DFT results

[HSE06 ΔSCF on r²SCAN geometries] α-Al2O3 [R-3c], Ni on Al's site, charge +1, atom: O with 3 Al at 1.88 to 2.00 Å and 1 Ni at 1.90 Å, 1.9 Å from the defect (remark: such values missed their lab check): ΔE_B(O 1s) relative to the perfect crystal = 0.68 eV
[r²SCAN+rVV10] m-ZrO2 (010) slab in vacuum (P21/c, 6 cation layers), NH groups replacing surface oxygen one for one, 1 per 27 Å² on each face (remark: not checked against measurements): bulk-referenced out-of-plane strain between cation planes 1 and 2 (labeled from the surface, two-face average) = -8.4 %, bulk-referenced out-of-plane strain between cation planes 2 and 3 (labeled from the surface, two-face average) = 1.7 %, bulk-referenced out-of-plane strain between cation planes 3 and 4 (labeled from the surface, two-face average) = -0.7 %
[RPBE//rev-vdW-DF2] adsorbed Al(C2H5)F2 on Al-terminated RuAl(100) (remark: the same calculation in rev-vdW-DF2 missed its lab check): E_ads (negative if bound) = -1.71 eV, formation energy ΔE_f with respect to solid aluminum and gaseous CH4, HF and H2 = -2.65 eV
[HSE06 on r²SCAN+rVV10 geometries] 2H-MoS2 (P63/mmc) with a substitutional Nb_Mo density of 7.7×10²⁰ cm⁻³ (4.17% of the Mo sublattice), bulk layered compound, periodic impurities in the neutral charge state, lattice vectors from r2SCAN+rVV10 before doping, SOC off (remark: not checked against measurements): penetration of the Fermi level into the valence band = 0.397 eV, depth of E_F below the CB edge = 1.779 eV
[r²SCAN+rVV10 on rev-vdW-DF2 geometries] (111) face of bare gold, ordered monolayer of the phosphonic acid C8H19O3P (R-PO(OH)2 → RPO3* + H2, R = octyl), 4.58 × 10¹⁴ molecules/cm², 1 per cell (remark: this kind of calculation missed its lab check; such changes were mostly too negative; without the herringbone reconstruction): ΔWF upon coating = 0.30 eV
[LDA] wurtzite AlN with Zn on 16.7% of the cation sites and Hf on 16.7% of the cation sites, (0001) film at +2% biaxial strain, one quasi-random Al32Zn8Hf8N48 cell, single domain (remark: not checked against measurements): e33 = 3.00 C m⁻², e31 = -0.63 C m⁻², e15 = -0.21 C m⁻², e31,f = -2.46 C m⁻²
[scalar-relativistic ωB97M-V] isolated neutral H–Ca atom pair, lowest-lying state found, central collision (b = 0), energy in the centre-of-mass frame (remark: not checked against measurements): internuclear separation at closest approach for E = 1 eV = 1.329 angstrom, internuclear separation at closest approach for E = 3 eV = 1.194 angstrom, internuclear separation at closest approach for E = 10 eV = 0.939 angstrom, internuclear separation at closest approach for E = 30 eV = 0.673 angstrom, internuclear separation at closest approach for E = 100 eV = 0.4436 angstrom, internuclear separation at closest approach for E = 300 eV = 0.2721 angstrom
[r2SCAN] baddeleyite-type HfO2, iridium interstitial defect, q = +1 (remark: such values missed their lab check, which had only other elements; the frozen core may make Hf's shifts 10 to 20% too large): initial-state E_B(defective) − E_B(pristine) for Hf 4f, averaged over 2 atoms 2.5 Å from the defect center = 0.18 eV, initial-state E_B(defective) − E_B(pristine) for Hf 4f, averaged over 2 atoms 2.9 Å from the defect center = 0.43 eV, initial-state E_B(defective) − E_B(pristine) for Hf 4f, averaged over 2 atoms 3.3 Å from the defect center = 0.29 eV
[HSE06-D3(BJ)//r²SCAN+rVV10 with a ωB97M-V cluster correction] α-cristobalite SiO2(101) with 4.9 single silanols per nm², etch step (*O)3TiF + H2O(g) → (*O)2TiF(OH)···*OH (H2O adding across the Ti-O back bond; Ti in place of the reacting Si atom), 1.63 nm² cell (remark: r2SCAN+rVV10 missed its lab check on barriers): ΔE‡ relative to the adsorbed reactants = 0.79 eV, ΔE‡ measured from the separated reactants = 0.15 eV, E_a (reverse) = 0.28 eV
[optB88-vdW//rev-vdW-DF2] reaction Ni(Cp)* + H* → Ni* + CpH* on Ni(111) (remark: the same calculation in rev-vdW-DF2 missed its lab check; a lower path, on which other bonds change too, may exist; only an estimate, as no saddle converged): E_a relative to separately adsorbed reactants = 1.42 eV
[scalar-relativistic PBE0] an isolated pair of neutral Ni and Hf atoms, lowest electronic state found, relative to the separate atoms (remark: not checked against measurements): interatomic potential at 0.7 Å = 696.1 eV, interatomic potential at 0.8 Å = 384.8 eV, interatomic potential at 0.9 Å = 220.4 eV
[r²SCAN ΔSCF on r²SCAN+rVV10 geometries] bare TiN (100) substrate, N atom (bonded to H, C and N) of intact adsorbed benzotriazole, coverage 0.86 × 10¹⁴ cm⁻² (remark: not checked against measurements): core-level N 1s binding-energy shift (relative to N bonded to H, C and N in gaseous benzotriazole, after adding the adsorbate-free surface's work function) = -3.03 eV, initial-state part of the N 1s shift (relative to N bonded to H, C and N in gaseous benzotriazole, after adding the adsorbate-free surface's work function) = -0.14 eV, final-state (screening) part of the N 1s shift (relative to N bonded to H, C and N in gaseous benzotriazole, after adding the adsorbate-free surface's work function) = -2.89 eV
[r²SCAN+rVV10] GaN(10-10) surface without adsorbates, reaction Ga(CH3)3(g) → Ga(CH3)2* + CH3* (dissociative adsorption; Ga(CH3)2 goes to the N atom and CH3 to the Ga atom) at two bonded surface atoms (bare Ga and bare N), cell cross-section 1.32 nm² parallel to the surface (remark: not checked against measurements): reactant adsorption energy (negative if bound) = -1.67 eV, reaction energy with the separated reactants as the zero of energy, to the product = -2.57 eV
[LDA] cation–anion codoped Pca2₁ HfO2 (V on 3.12% of cation sites, N on 1.56% of anion sites), zero external stress, single Hf31VO63N SQS cell, concerted ferroelectric switching via tetragonal geometry (remark: the same calculation in r2SCAN+rVV10 missed its lab check; the tetragonal structure is distorted; real films switch at far lower fields): intrinsic coercive field from max. dE/dP along the path, forward switching = 21.9 MV/cm, intrinsic coercive field from max. dE/dP along the path, backward switching = 22.7 MV/cm
[DD-r²SCAN] InGaZnO4 [P2/m, monoclinic], selenium-for-oxygen substitution, ordered cation arrangement, at the O site with 1 Ga and 3 In nearest neighbours, mean distance 2.15 Å, net magnetization 0 μB in charge state +6 and 1 μB in charge state +5, metastable structure in charge state +6 (remark: it has rearranged away from the named sites; the same atoms are lower as another defect; a lower electronic state was found; one charge is never the lowest (negative U); an unsure charge correction; one vibration describes it poorly; from an extrapolated curve; such values missed their lab check): Huang–Rhys factor in charge state +5, starting from the geometry of charge state +6 = 94
[ωB97M-V/SMD//B3LYP-D4] aqueous reaction of H3PO4 with Si(NH2)3–N(SiH3)2 (a molecular model of silicon nitride) to cleave the Si–N linkage, extra explicit waters: 3, etchant: 1 M, mechanism: associative (remark: this method missed its lab check): relative Gibbs energy of the pre-reactive complex (25 °C, separated reactants as zero) = 2.3 kJ mol⁻¹, Gibbs free energy of the first transition state (Si-O bond formation) relative to the separated reactants at 25 °C = 8.5 kJ mol⁻¹, relative Gibbs energy of intermediate 1 (adduct, 25 °C, separated reactants = 0) = -20.5 kJ mol⁻¹, Gibbs energy ΔG at 25 °C of transition state 2 (2 hydrogen transfers) referenced to infinitely separated reactants = -1.5 kJ mol⁻¹, relative Gibbs energy of the adduct INT2 (25 °C, separated reactants as zero) = -63.8 kJ mol⁻¹, free energy of the third transition state (2 hydrogen transfers) relative to the isolated reactants at 25 °C = -19.9 kJ mol⁻¹
[r2SCAN] NiSi [Pnma, orthorhombic], aluminum-for-silicon substitution, structure type: MnP, supercell size: 96 sites (remark: not checked against measurements): site preference energy (by which it's more stable than Al on Ni's site, in the Si-rich limit) = 1.49 eV, site preference energy (by which it's more stable than interstitial Al, in the Si-rich limit) = 3.09 eV
[HSE06] monoclinic Ga2O3, nitrogen-for-oxygen substitution complexed with a nitrogen-for-oxygen substitution, charge -1, spin 1/2, on the O site with 3 Ga at a mean 1.87 Å and the O site with 3 Ga at a mean 1.87 Å, about C2h symmetry, nucleus: O with 3 Ga at 1.86 to 1.94 Å, 3.07 Å from the atom with the most spin, mean of 4 alike (remark: this charge is never the stable one): Fermi contact hyperfine coupling a_iso of ¹⁷O = -1.39 MHz, anisotropic part b of the ¹⁷O hyperfine interaction (A∥ = a_iso + 2b) = -1.11 MHz, quadrupolar coupling constant χ of oxygen-17 = 5.25 MHz, asymmetry parameter η = 0.31, N↑ − N↓ in the atom's Voronoi cell = 0.005 electrons, local p-channel spin population (PAW-sphere projection) = 0.004 electrons
[DD-r²SCAN] zinc-blende ZnS, zinc-site vacancy complexed with a hydrogen interstitial defect, lowest-energy configuration for each charge state (remark: not checked against measurements): relaxation volume of the defect with charge -1, electron chemical potential at the VBM = -4.6 Å3, V_rel (q = -1, E_F = CBM) = -14.5 Å3, biaxial strain coefficient of the formation energy ((001) plane, tensile strain positive) in charge state -1, Fermi energy at the valence-band maximum = 18 meV/%, rate of change of the formation energy with uniaxial-stress tensile strain along [110], q = -1, Fermi energy at the valence band edge, lowest value over orientations = 2 meV/%, max. dE_f/dε over orientations (uniaxial stress ∥ [110], tensile ε > 0, q = -1, E_F = E_VBM) = 17 meV/%
[r²SCAN-D4//ωB97X-D3(BJ)] gas-phase dissociation Rh(CNMe) → Rh + CNMe, CNMe: methyl isocyanide (remark: not checked against measurements; a ground state's spin is unsure; an atom's spin-orbit lowering may be too small): ΔE_diss(0 K) = 2.33 eV
[HSE06] zinc-blende SiGe [F-43m], P on Ge's site next to a vacancy of Si, an ordered alloy, charge -1, spin 1, about C3v symmetry, nucleus: P with 3 Si at 2.30 Å, part of the defect, 3.72 Å from the atom with the most spin (remark: the ground state is unsure; the isotropic part lacks core polarization): isotropic ³¹P hyperfine coupling constant = -10.7 MHz, ³¹P anisotropic hyperfine coupling constant b (A∥ = a + 2b) = 0.02 MHz
[HSE06+D3(BJ)//r²SCAN+rVV10] a 4-atom Ta cluster on a free monolayer of MoS2, with one top S in 16 missing, lowest form found, unreacted with the surface (remark: the same calculation in r2SCAN+rVV10 missed its lab check; rests on an intact structure that is metastable against reacting with the surface; the flat form isn't level): average binding energy per atom of the supported cluster, free-atom reference (positive = bound) = 6.10 eV
[HSE06 on r²SCAN geometries] amorphous mixed oxide of indium, gallium and zinc in the atomic proportions 2:1:1, H atom (neighbours Zn at 1.66 Å (which has 3 O), Zn at 1.77 Å (2 O), In at 2.31 Å (4 O); nearest O at 2.69 and 2.71 Å) at an O vacancy holding one H (charge -1; as H on metal; the missing O was bonded to 2 In and 2 Zn; nearest metals Zn at 1.5 Å, Zn at 2.1 Å, In at 2.5 Å, In at 2.5 Å and In at 2.9 Å) (remark: such values missed their lab check, which had only other elements; a learned potential made the glass; it may ionize in a larger cell; metals trap two of the electrons, and in HSE06 such forms are almost never as stable as charge +1; includes a lasting rearrangement of the glass): NQCC C_Q for ²H = 0.048 MHz, electric field gradient asymmetry parameter = 0.81
[HSE06-D3(BJ)//r²SCAN+rVV10 with a ωB97M-V cluster correction] chlorine-terminated Si(110) surface, reaction SiH3(g) + Cl* → SiH3Cl(g) (abstraction by a radical) at a surface Si atom, cell cross-section 1.25 nm² parallel to the surface (remark: r2SCAN+rVV10 missed its lab check on barriers; a barrierless path may exist; includes the strain of a crowded layer): forward reaction barrier from the adsorbed state = 0.19 eV, apparent barrier referenced to separated reactants = 0.03 eV, reverse reaction barrier relative to the adsorbed product state = 1.41 eV, overall energy barrier including desorption (largest rise from any state to a later one) = 0.33 eV